Simulation summary

[BEEF-vdW] Cu2MgZnP4O14 (C2) (remark: doubtful: it includes the strain energy of another functional's geometry): E_mix (ref. CuZnP2O7 and CuMgP2O7, both C2/c) = -1.957 meV atom⁻¹